DFT results

crystal, symmetry, theory, result
In2Cu2O5, Pna21, r2SCAN, elastic constant (C44) 54.8 GPa; elastic constant (C55) 77.4 GPa; elastic constant (C66) 32.2 GPa
In19Mg, P4/mmm, r2SCAN, energy of formation 0.0 eV per atom
TiTaInC, P-6m2, r2SCAN, volume 15 Å³ per atom
GaSc2YC, P4/mmm, r2SCAN, interband ε2 (0.5 eV) 23; interband ε2 (0.75 eV) 17; interband ε2 (1 eV) 15; interband ε2 (1.25 eV) 14; interband ε2 (1.5 eV) 14; interband ε2 (2 eV) 20
Pb6MoO12B2, Cmcm, r2SCAN+rVV10, electron density of states mass 0.83 m_e; effective density of conduction states at 300 K 1.9e+19 per cm³; distance to the next conduction band 0.27 eV; hole mass 1.0 m_e; hole density of states mass 1.2 m_e; effective density of valence states at 300 K 3.1e+19 per cm³
Fe4Pt5Zn, P4/mmm, r2SCAN, colour CIELAB (L*) 82; colour CIELAB (a*) -3; colour CIELAB (b*) 3; colour CIELAB (C*) 4
Pt3La2Ge, Fmmm, r2SCAN, nearest neighbours (Pt–Ge) 2.45 Å; nearest neighbours (La–Pt) 3.22 Å
AuCoSc2C, P4/mmm, r2SCAN, wavelength (dip in reflectance) 690 nm; reflectance (dip in reflectance) 41 %
SnIn3Au12, Pmm2, r2SCAN, resistivity times mean free path along worst axis 13.8 ×10⁻¹⁶ Ω m²
Sr2LaNbN4, Pmn21, r2SCAN, energy above hull 21 meV/atom; cohesive energy 5.47 eV/atom; density 4.94 g/cm³
C7H6N2S2, P21/c, r2SCAN+rVV10, mean Bader charge (C) 0.02 e; mean Bader charge (H) 0.19 e; mean Bader charge (N) -0.82 e; mean Bader charge (S) 0.17 e
NbHfCa2N4, P2/m, r2SCAN, permittivity at 633 nm (ε1) 4.8; permittivity at 633 nm (ε2) 0.81